DFT results

Calculations on 0.14% Sn-doped Ag with 25 nm grains and Σ5(310) GBs with PBE saddles and defect formation energies, linear in coverage yield an Ag grain-boundary diffusion activation energy at the post-anneal solute coverage of 0.358 eV.